Calculations on the band of the bend of CH bonded to two C and Hf (mixed with the C-C stretch of CH bonded to two C and Hf; the 3rd highest in wavenumber of 6 such; 4 modes per cell) at the reacting site before the step O-Hf(C5H5)2Cl* + H2O → O-Hf(C5H5)2(OH)* + HCl (earlier: HfCp2Cl2 binds at O-H and loses Cl as HCl) on α-cristobalite SiO₂(101) surface with 4.9 single silanol groups per nm² (1.6 nm² per periodic cell) with DFT-PBEsol (remark: not checked against measurements) yield a surface-normal component of the infrared intensity per cell of 3.5 km/mol.

With r²SCAN ΔSCF on r²SCAN+rVV10 geometries, we obtain for a C atom (in C12H30N4W; bonded to 3 H and N; one of 4 alike) of reacted W(NtBu)2(NMe2)2 (split into C10H24N3W (on N and Ta) and C2H6N (on Ta)) on bare cubic TaN(100), distorted (coverage 0.65 per nm²) (remark: its lab check passed, but had no case like this; the thin slab distorts; the surface is metastable, as it has a lower form; the slab is probably too thin, so it may be 0.4 eV off; other products may be lower) a C 1s BE (vs. EF, one-point calibration to experiment) of 285.90 eV.

With r²SCAN molecular dynamics, we obtain for the recoil ejection of Cl from the surface of Cl/Ge(100) at a coverage of 3.1 nm⁻² (substrate initially bare with p(2×2) buckled dimers) (Cl recoil perpendicular to and away from the surface, outermost site, 1 Cl–Ge surface bond, cell area 1.28 nm², 0 K) (remark: this method missed its lab check on differences between elements' cohesive energies; from the kinematics of one elastic head-on hit from behind, so not a sputtering threshold) a binary-collision lower limit on the He ion energy needed for the threshold recoil of 10.8 eV, a binary-collision lower limit on the Ne ion energy needed for the threshold recoil of 4.27 eV, a binary-collision lower limit on the Ar ion energy needed for the threshold recoil of 3.96 eV, a binary-collision lower limit on the Kr ion energy needed for the threshold recoil of 4.73 eV, a binary-collision lower limit on the Xe ion energy needed for the threshold recoil of 5.90 eV and a minimum electron kinetic energy needed to reach the recoil threshold of 60.3 keV.

With G0W0@ωB97X-D3(BJ)//ωB97X-D3(BJ), we obtain for gaseous InMe2(StBu) (name: (tert-butanethiolato)dimethylindium) (remark: not checked against measurements) an electron binding energy of occupied level 14, numbered downward from the highest with degenerate levels taken together of 22.3 eV, an electron binding energy of occupied level 15, numbered downward from the highest with degenerate levels taken together of 24.0 eV, an electron binding energy of occupied level 16, numbered downward from the highest with degenerate levels taken together of 24.1 eV and an electron binding energy of occupied level 17, numbered downward from the highest with degenerate levels taken together of 25.7 eV.

With DFT-HSE06, we obtain for the (Sc_Si–Cl_C) defect complex in 4H-carborundum (4H polytype, charge +1, spin 1/2, on the quasi-cubic site of C and the quasi-cubic site of Si, about Cs symmetry, nucleus: Si with 4 C at 1.88 to 1.90 Å, 3.31 Å from the atom with the most spin) (remark: the isotropic part lacks core polarization) a ²⁹Si principal hyperfine coupling constant (smallest in magnitude) of -80.0 MHz, an intermediate-magnitude principal value of the ²⁹Si hyperfine tensor of -80.2 MHz and a ²⁹Si principal hyperfine coupling constant of largest magnitude of -86.5 MHz.

Calculations on the reaction Cu(py)2* + I* → Cu vacancy + CuI(py)2(g) (py = pyridine) at a top Cu atom (originally bonded to 3 I) on CuI(110) surface (1.52 nm² slab cell) with rev-vdW-DF2//r²SCAN+rVV10 (remark: not checked against measurements; a state may be metastable; crowded by its periodic images; includes a rearrangement of the surface; the vacancy's form may be peculiar to r2SCAN+rVV10) yield an E_des of the etch product of 2.36 eV.

With r²SCAN+rVV10, we obtain for one N2 molecule in amorphous-phase GeSe (at one cell's bottleneck, in a ring of 8 Ge and 7 Se atoms, centred 2.31 Å from the nearest atom of the undisturbed glass, closest contact N to Ge 2.74 Å) (remark: not checked against measurements; a learned potential made the glass; bonds of the glass change; a lower path may be missing) an activation energy of permeability (peak of the lowest-barrier path across the glass, gas-phase reference) of 1.86 eV, a percolation barrier for diffusion through the glass, measured from the deepest site of 1.45 eV and a ZPVE contribution to the permeation energy barrier of 0.04 eV.

With optB88-vdW//rev-vdW-DF2, we obtain for the reaction Co(CH2CHCH2)(CO)3(g) + 1/6 (CH3)2NNH2(g) → Co(s) + 3/2 CH2CCH2(g) + 3/2 CO2(g) + 1/3 HCN(g) (remark: this method missed its lab check, putting depositions too far uphill) a ZPE-uncorrected reaction energy (electronic energies only) of 1.51 eV, a free energy change of the reaction at 200 °C, 1 bar of each gas of -0.05 eV, a free energy change of the reaction at 300 °C, 1 bar of each gas of -0.34 eV and a free energy change of the reaction at 400 °C, 1 bar of each gas of -0.63 eV.

With r²SCAN-D4//ωB97X-D3(BJ), we obtain for gaseous NbI5 (name: niobium pentaiodide) (remark: not checked against measurements; this method's vertical and adiabatic electronic energies are in an impossible order, so at least one is poor; probably a little low, as the bonds to iodine come out too short) a VDE of the anion of 3.16 eV.

Calculations on interstitial F (2.1 Å into the monoclinic ZrO2(010) from the electrode's outer plane; nearest its centre are F at 0.0 Å, Ti at 2.1 Å and Zr at 2.2 Å) in a stack of TiN(001)/monoclinic ZrO₂(010)/TiN(001) capacitor with excess oxygen (5.5 atoms/nm²) with PBEsol on r²SCAN geometries (remark: atoms' shifts narrowly missed their lab check; one small model of the interface; includes a wider rearrangement of the stack) yield an initial-state contribution to the defect-induced Ti 2p binding-energy shift of an atom 2.1 Å from the defect's center of 0.31 eV, an initial-state contribution to the defect-induced Zr 3d binding-energy shift of an atom 2.2 Å from the defect's center of 0.27 eV, an initial-state contribution to the defect-induced O 1s binding-energy shift of an atom 2.3 Å from the defect's center of 0.10 eV, a defect-induced O 1s XPS binding energy shift in the initial-state approximation for the one atom of the lower-valued of 2 types located 2.6 Å from the center of the defect of -0.18 eV, a change in O 1s binding energy on introducing the defect (initial-state model, single atom, higher in value of 2 kinds of site 2.6 Å from the defect centre) of -0.11 eV and an initial-state contribution to the defect-induced N 1s binding-energy shift of an atom 2.6 Å from the defect's center of -0.14 eV.

Calculations on an O atom (bonded to 4 In; 2.92 Å from the defect) at an O vacancy holding one H (charge +1; as H on metal; the missing O was bonded to 3 In; nearest metals In at 2.1 Å, In at 2.3 Å, In at 2.4 Å, Zn at 3.1 Å and In at 3.8 Å) in a-InZnO (In:Zn = 5:1) with HSE06 on r²SCAN geometries (remark: such values missed their lab check; a learned potential made the glass) yield an electric quadrupole coupling constant C_Q of the O-17 nucleus of 1.31 MHz.

With DFT-r2SCAN, we obtain for magnesium- and hafnium-codoped wurtzite AlN, with 16.7% and 16.7% of cation sites occupied, respectively ((0001) thin film, in-plane biaxial strain -3%, one Al₃₂Mg₈Hf₈N₄₈ quasirandom supercell, homogeneous ferroelectric switching along the path through the planar h-BN-like configuration) (remark: not checked against measurements) an energy barrier for polarization reversal of 488.0 meV per formula unit, an energy of the polarization-reversed state with respect to the starting state, for a fixed dopant arrangement of -5.6 meV per formula unit and a c-axis spontaneous polarization, half the polarization change on switching of 133.8 μC/cm2.

Calculations on the recoil ejection of Al from the surface of O/Al(110) at a coverage of 8.9 atoms/nm² (kick along the outward normal to Al, 2 Al-Al and 4 Al-O bonds to the surface, 0.49 Å below the highest atom, 0.90 nm² cell at 0 K, one trajectory at 15.51 eV recoil) with r²SCAN molecular dynamics yield a pull-back force on Al at 46.45 fs of 1.95 eV/Å, a pull-back force on Al at 55.45 fs of 1.44 eV/Å, a pull-back force on Al at 67.5 fs of 0.93 eV/Å, a pull-back force on Al at 80.78 fs of 0.52 eV/Å and a pull-back force on Al at 92.54 fs of 0.36 eV/Å.

With LAK with a full core hole on r²SCAN geometries, we obtain for an O atom (of a hydroxyl; neighbours Ga at 2.00 Å (which has 5 O), Zn at 2.04 Å (4 O), In at 2.35 Å (6 O); H at 0.974 Å; 0.97 Å from the defect) at interstitial H (charge +1; as a hydroxyl; nearest metals Ga at 2.4 Å, In at 2.5 Å, Zn at 2.6 Å, Zn at 2.7 Å and In at 3.2 Å) in amorphous In-Ga-Zn oxide (In:Ga:Zn = 2:1:3) (1 eV broadening, energy scale calibrated to ZnO's measured peak) (remark: not checked against measurements; a learned potential made the glass; includes a lasting rearrangement of the glass) a σ_peak (O K-edge absorption, 1st of 3 peaks) of 1.16 Mb, an O K-edge absorption cross section at the 2nd of 3 peaks of 0.82 Mb and an O K-edge NEXAFS cross section at the 3rd of 3 maxima of 0.73 Mb.

With HSE06 on r²SCAN geometries, we obtain for an O atom (bonded to 1 In and 2 Ga at 1.87 to 2.22 Å) in a-InGaZnO (In:Ga:Zn = 4:1:1) (sample 6, generated by quenching, no defect introduced) (remark: such values missed their lab check; a learned potential made the glass) an electric quadrupole coupling constant C_Q of the O-17 nucleus of 5.27 MHz.

With r²SCAN+rVV10, we obtain for beryllium- and zirconium-codoped wurtzite GaN, with 4.17% and 4.17% of cation sites occupied, respectively (zero stress, one Ga₄₄Be₂Zr₂N₄₈ SQS supercell, coherent switching path through the planar layered-hexagonal structure) (remark: not checked against measurements) an energy barrier for polarization reversal of 429.2 meV per formula unit, an energy of the polarization-reversed state with respect to the starting state, for a fixed dopant arrangement of -1.4 meV per formula unit and a c-axis spontaneous polarization, half the polarization change on switching of 132.8 μC/cm2.

Calculations on the (Ca_Al–C_Al) defect complex in corundum (aluminium oxide) (charge +1, spin 1/2, about C1 symmetry, nucleus: O with 2 Al at 1.80 to 1.83 Å and 1 Ca at 2.08 Å, with the most spin) with DFT-HSE06 (remark: a lower, rearranged state exists) yield a p contribution to the site's PAW-sphere spin magnetisation of 0.556 electrons.

Calculations on Na on Zn's site next to S on O's site in wurtzite ZnO (space group P63mc) (in its lowest form at each charge) with DD-r²SCAN (remark: not checked against measurements) yield a relaxation volume in charge state +3 with the Fermi level at the valence band maximum of 26.4 Å3, a relaxation volume in charge state +3 with the Fermi level at the conduction band minimum of 33.8 Å3, a dE_f/dε_∥ ((001) biaxial strain, tension positive, charge state +3, EF = E_VBM) of -206 meV/%, a minimum ∂E_form/∂ε over orientations, uniaxial tension along [100] with lateral relaxation, charge state +3, Fermi level at Ev of -67 meV/% and a max. dE_f/dε over orientations (uniaxial stress ∥ [100], tensile ε > 0, q = +3, EF = E_VBM) of -35 meV/%.

With PBE0-D3(BJ)/SMD//B3LYP-D4 with 12 explicit outer waters, we obtain for the aqueous equilibrium [Co(C2H4NO2)2(H2O)2] + C2H4NO2⁻ ⇌ [Co(C2H4NO2)3]⁻ + 2 H2O (ligand, in any protonation state: glycinate) (remark: the same calculation in ωB97M-V/SMD missed its lab check; the method's mean absolute error on like measurements is 3.3 log units) a log₁₀ K_bind (25 °C) of 3.8.

With HSE06 ΔSCF on r²SCAN+rVV10 geometries, we obtain for an O atom (in C5H7O2; bonded to C, and to La of the surface) of reacted acetylacetone (enol) (split into C5H7O2 (on La) and H (on O)) on hydroxylated hexagonal La2O3(0001), with 10.0 OH per nm² (coverage 0.83 per nm²) (remark: its lab check passed, but had no case like this; one of several forms of this termination; the surface is metastable, as it has a lower form; other products may be lower; a little less sure, as it converged slowly) an O 1s BE (vs. E_vac of the adsorbate-free surface, one-point calibration to experiment) of 535.04 eV.

With ωB97M-V/SMD//B3LYP-D4, we obtain for Si-N bond breaking by H2O (NH₃-assisted, aqueous, Si3N4 cluster model Si(NH₂)₂F-N(SiH₃)₂) (with 3 extra explicit water molecules and 1 M etchant, via an associative route other than the lowest route identified) (remark: this method missed its lab check; ωB97M-V's Si-N barriers are far below those from measured etch rates) an activation free energy at 25 °C (largest rise from the reactants or any earlier minimum) of 76.7 kJ/mol.

Calculations on tetragonal (P42/nmc) Hf0.5Zr0.5O2 with N on 3.12% of the anion sites and F on 3.12% of the anion sites (stress-free, one quasi-random Hf16Zr16O60N2F2 cell) with DFT-HSE06 (remark: not checked against measurements; the tetragonal cell is distorted, and is tetragonal only on average) yield a pseudocubic lattice parameter, shortest axis of 5.086 Å, a pseudocubic lattice parameter bpc, with apc ≤ bpc ≤ cpc of 5.097 Å and a longest pseudocubic lattice parameter of 5.222 Å.

With LAK on r²SCAN geometries, we obtain for AlSb (F-43m) with Mg on 1.56% of the Al sites (2.7×10²⁰ cm⁻³) (periodic array of neutral dopants, at the undoped r2SCAN+rVV10 lattice, no spin-orbit coupling) (remark: not checked against measurements) a ratio of free-hole concentration to dopant concentration of 1.

Calculations on hexagonal molybdenum monophosphide (space group P6̄m2, hexagonal) (WC-type, (0001)[11̄00] shear, other stress components relaxed) with RPBE (remark: the same calculation in r2SCAN missed its lab check) yield an ideal shear strength (first maximum of the true stress) of 19.8 GPa.

With HSE06 on r²SCAN+rVV10 geometries, we obtain for polar orthorhombic (Pca21) HfO2 with Y on 6.25% of the cation sites and Nb on 6.25% of the cation sites ((001) film at +2% biaxial strain, one quasi-random Hf28Y2Nb2O64 cell, lowest unconstrained path found for polarization reversal in 32 formula units) a calculated E_gap (at the transition state) of 4.8 eV.

Calculations on the Si–N bond-breaking reaction between H₂PO₄⁻ and a cluster mimicking silicon nitride (Si(NHSiH₃)₂(NH₂)-NHSiH₃) under aqueous conditions (1 M etchant, 3 more waters treated explicitly, associative channel) with ωB97M-V/SMD//B3LYP-D4 (remark: this method missed its lab check) yield an electronic complexation energy (reactant complex minus separated reactants) of -41.0 kJ/mol, an electronic energy of the first saddle point (Si–O bond formation) measured from the separated reactants of -40.6 kJ/mol, a ΔE_elec of the first intermediate (adduct) vs. separated reactants of -84.2 kJ/mol, a relative electronic energy of TS2 (H transfer, separated reactants as zero) of -59.1 kJ/mol, an electronic energy of the adduct intermediate IM2 with respect to the separated reactants of -69.5 kJ/mol and a ΔEel of the Si–N bond-breaking transition state TS3 vs. separated reactants of -53.6 kJ/mol.

With DFT-r2SCAN, we obtain for a freestanding 1.76 nm (110) film of tetragonal Os₂Al₃ (space group I4/mmm, tetragonal) (conduction along [11̄0] at 300 K, 8 atomic planes thick) (remark: not checked against measurements) a ballistic conductance per unit width at E − EF = -0.2 eV of 14.9 G₀/nm, a ballistic conductance per unit width at E − EF = -0.1 eV of 13.5 G₀/nm, a ballistic conductance per unit width at E − EF = +0.1 eV of 9.74 G₀/nm and a ballistic conductance per unit width at E − EF = +0.2 eV of 8.47 G₀/nm.

With PBEsol on HSE06 geometries, we obtain for the point defect Zn_Hf in zircon-type hafnium(IV) silicate (charge -1, spin 1/2, about Cs symmetry, nucleus: Zn with 6 O at 2.06 to 2.26 Å, part of the defect, 2.7 Å from the atom with the most spin) (remark: this charge is never the stable one; the isotropic part lacks core polarization) a ⁶⁷Zn isotropic hyperfine interaction A_iso of -3.46 MHz and a ⁶⁷Zn anisotropic hyperfine constant b (A∥ = a + 2b) of 0.96 MHz.

Calculations on the aqueous cleavage of the Si-N bond of Si(OSiH3)3-NHSiH3 (a cluster model of silicon oxynitride) by HF with HCl (3 further explicit waters, etchant at 1 mol/L, its parts already together, associative path) with ωB97M-V/C-PCM//B3LYP-D4 (remark: this method missed its lab check; ωB97M-V's Si-N barriers are far below those from measured etch rates) yield an activation free energy at 25 °C (largest rise from the reactants or any earlier minimum) of 32.4 kJ/mol and a decadic logarithm of the Eyring–Polanyi rate per bond in s⁻¹ at 25 °C with the pre-formed etchant complex at 1 mol dm⁻³ of 7.1.

Calculations on Br trapped at a vacancy of Al in TiAlN2 (space group I41/amd) (Br next to 6 N and 3 Ti and 1 Al, one Ti atom moved from its own site to a site of Al, including the vacancy's formation, Br taken from Br2 gas, removed Al referred to the pure element) with PBEsol on rescaled r²SCAN geometries (remark: not checked against measurements) yield an E_sol (no ZPE) of 8.43 eV and a ΔE_sol (with r2SCAN ZPE correction) of 8.47 eV.

With LDA on r²SCAN+rVV10 geometries, we obtain for an isolated slab of 10 cation layers cleaved from bulk rutile TiO₂ (P42/mnm) along the (001) plane (2×2 slab, both faces treated alike, 2 × (2 N substituting 3 O) per face, per 84 Å² cell) (remark: not checked against measurements; these methods wrongly put other TiO2 phases below rutile) an energy relative to the bulk rutile (P42/mnm) phase and free NH₃ and H₂O at 0 K of 887.2 meV per cation.

With DFT (LDA), we obtain for antipolar orthorhombic (Pbca) ZrO2 with Be on 3.12% of the cation sites and compensating vacancies on 1.56% of the O sites (clamped to the polar phase's (001) plane at 0% biaxial strain, in its own lowest orientation, one quasi-random Zr31BeO63 cell) (remark: not checked against measurements) a relative energy (polar Pca2_1 film = 0) of -13.2 meV per formula unit.